Simulation summary

formula  symmetry  case  method  remark  result
monoclinic YScN$_2$  #12  -  DFT (PBEsol)  -  theoretical energy of the lowest unoccupied state relative to the highest occupied state 0.000 eV
orthorhombic palladium diselenide (PdSe$_2$)  #61  -  rev-vdW-DF2  -  theoretical energy of the lowest unoccupied state relative to the highest occupied state 0.000 eV
trigonal KMnSbCl$_6$  #149  neutral potassium self-interstitial, supercell of 27 atoms  RS-DDH  -  theoretical energy of the lowest unoccupied state relative to the highest occupied state 2.748 eV; M$_{tot}$ per cell 14 Bohr magnetons; maximum local spin moment 4.570 Bohr magnetons
trigonal BaMgBiH  #156  neutral bismuth vacancy defect, supercell of 32 atoms  r²SCAN+rVV10  -  theoretical energy of the lowest unoccupied state relative to the highest occupied state 0.000 eV
rhombohedral InAlAsSb  #160  neutral indium vacancy defect (next to 1 As and 3 Sb), supercell of 32 atoms  DFT-LDA  -  theoretical energy of the lowest unoccupied state relative to the highest occupied state 0.000 eV
In2Ga2PAs3  Pm  N substituting for As (site 6 of 6), 1 in 12  B1WC  -  theoretical energy of the lowest unoccupied state relative to the highest occupied state 0.168 eV
Al3B2P3As2  R3m  neutral Al vacancy (next to 4 P), 70-atom cell  r2SCAN meta-GGA  -  theoretical energy of the lowest unoccupied state relative to the highest occupied state 0.000 eV
trigonal Ga$_5$AlN$_5$As  #156  neutral arsenic vacancy defect, supercell of 48 atoms  HSE06 hybrid DFT  doubtful: the moment doesn't fit the electron count, so bands are partly filled on this k-mesh  theoretical energy of the lowest unoccupied state relative to the highest occupied state 0.000 eV; M$_{tot}$ per cell 1.5 Bohr magnetons; maximum local spin moment 0.234 Bohr magnetons
monoclinic TiSnPt$_2$S$_8$  #10  neutral tin-on-sulfur antisite (site 4 of 4), supercell of 24 atoms  HSE06 hybrid DFT  doubtful: the moment doesn't fit the electron count, so bands are partly filled on this k-mesh  theoretical energy of the lowest unoccupied state relative to the highest occupied state 0.000 eV; M$_{tot}$ per cell 0.750 Bohr magnetons; maximum local spin moment 0.397 Bohr magnetons
monoclinic Ag$_2$HgGeS$_3$Te  #8  bismuth atom occupying a tellurium lattice site, 1-in-4 replacement  r2SCAN meta-GGA  -  theoretical energy of the lowest unoccupied state relative to the highest occupied state 0.000 eV
monoclinic In$_3$Ga$_5$N$_8$  #6  neutral gallium vacancy defect (site 4 of 5), supercell of 32 atoms  vdW-DF2  doubtful: the moment doesn't fit the electron count, so bands are partly filled on this k-mesh  theoretical energy of the lowest unoccupied state relative to the highest occupied state 0.000 eV
NbAs  I41md  Li substituting for As, 1 in 18  DFT (PBEsol)  -  theoretical energy of the lowest unoccupied state relative to the highest occupied state 0.000 eV
monoclinic wolframite scandium orthoniobate  -  phosphorus atom occupying an oxygen lattice site (next to 1 Nb and 2 Sc), 1-in-16 replacement  HSE06 hybrid DFT  -  theoretical energy of the lowest unoccupied state relative to the highest occupied state 1.360 eV; M$_{tot}$ per cell 1 Bohr magnetons; maximum local spin moment 0.264 Bohr magnetons
tetragonal Hg$_2$SeTe  #115  bromine atom occupying a selenium lattice site, 1-in-8 replacement  DFT (PBEsol)  -  theoretical energy of the lowest unoccupied state relative to the highest occupied state 0.000 eV
orthorhombic Cd$_4$Zn$_3$Te$_7$  #44  neutral copper interstitial, supercell of 28 atoms  DFT-LDA  doubtful: the moment doesn't fit the electron count, so bands are partly filled on this k-mesh  theoretical energy of the lowest unoccupied state relative to the highest occupied state 0.000 eV
WMo2S3Se3  P3m1  Ta substituting for Mo (next to 3 S and 3 Se), 1 in 8  HSE06+D3(BJ)  -  theoretical energy of the lowest unoccupied state relative to the highest occupied state 0.000 eV
monoclinic Ga$_7$P$_2$As$_2$Sb$_3$  #8  neutral antimony-on-phosphorus antisite (site 2 of 2), supercell of 28 atoms  PBEsol+D3(BJ)  -  theoretical energy of the lowest unoccupied state relative to the highest occupied state 0.000 eV
triclinic BaRh$_2$F$_{12}$  #2  neutral rhodium vacancy defect, supercell of 30 atoms  rVV10  -  theoretical energy of the lowest unoccupied state relative to the highest occupied state 0.000 eV
triclinic TaNb$_5$As$_2$P$_4$  #1  neutral arsenic-on-niobium antisite (site 5 of 5), supercell of 48 atoms  HSE06 hybrid DFT  -  theoretical energy of the lowest unoccupied state relative to the highest occupied state 0.000 eV
monoclinic In$_5$P$_2$As$_2$Sb  #8  neutral indium vacancy defect (next to 2 As and 2 P), supercell of 30 atoms  DFT (PBEsol)  -  theoretical energy of the lowest unoccupied state relative to the highest occupied state 0.000 eV
Cd3InAlO6  R3m  -  AM05  -  theoretical energy of the lowest unoccupied state relative to the highest occupied state 0.082 eV
orthorhombic HfPdSi  #62  scandium atom occupying a hafnium lattice site, 1-in-8 replacement  DFT-LDA  -  theoretical energy of the lowest unoccupied state relative to the highest occupied state 0.000 eV
monoclinic silver metaborate (AgBO$_2$)  #12  silicon atom occupying a boron lattice site, 1-in-8 replacement  HSE06 hybrid DFT  doubtful: a missing or small moment may come from starting with too little spin, or none  theoretical energy of the lowest unoccupied state relative to the highest occupied state 0.000 eV
Cu2ZnSnSe4  I-42m  Li substituting for Sn, 1 in 4  r²SCAN+rVV10  doubtful: the moment doesn't fit the electron count, so bands are partly filled on this k-mesh  theoretical energy of the lowest unoccupied state relative to the highest occupied state 0.000 eV
rhombohedral Sb$_4$Te$_3$  #166  -  HSE06 hybrid DFT  doubtful: the k-points may have missed a band edge, or a crossing of bands  theoretical energy of the lowest unoccupied state relative to the highest occupied state 0.052 eV
Ta$_2$S  -  vanadium atom occupying a tantalum lattice site (13-fold site) in a sheet, dopant: V, 12.5%  HSE12s  doubtful: the moment doesn't fit the electron count, so bands are partly filled on this k-mesh  theoretical energy of the lowest unoccupied state relative to the highest occupied state 0.000 eV; M$_{tot}$ per cell 2.447 Bohr magnetons; maximum local spin moment 2.187 Bohr magnetons
4H-zinc monosulfide  -  germanium atom occupying a sulfur lattice site (site 1 of 2), 1-in-16 replacement  B3PW91  -  theoretical energy of the lowest unoccupied state relative to the highest occupied state 0.000 eV
monoclinic Ga$_5$Al$_3$P$_5$As$_3$  #6  sulfur atom occupying a phosphorus lattice site (site 5 of 5), 1-in-10 replacement  vdW-DF2  -  theoretical energy of the lowest unoccupied state relative to the highest occupied state 0.000 eV
orthorhombic selenious anhydride (SeO$_2$)  #26  gold atom occupying a selenium lattice site (site 2 of 2), 1-in-8 replacement  DFT-LDA  -  theoretical energy of the lowest unoccupied state relative to the highest occupied state 0.364 eV
triclinic In$_7$As$_2$Sb$_5$  #1  gallium atom occupying an indium lattice site (site 1 of 7), 1-in-14 replacement  DFT (PBEsol)  -  theoretical energy of the lowest unoccupied state relative to the highest occupied state 0.000 eV
tetragonal HgGeSb$_2$  #122  -  HSE06 hybrid DFT  -  theoretical energy of the lowest unoccupied state relative to the highest occupied state 0.088 eV
α-Sr2CuB2O6  -  Cu_Sr^{×}, simulation box of 44 atoms  HSE06 hybrid DFT  -  theoretical energy of the lowest unoccupied state relative to the highest occupied state 2.151 eV; M$_{tot}$ per cell 5 Bohr magnetons; maximum local spin moment 0.747 Bohr magnetons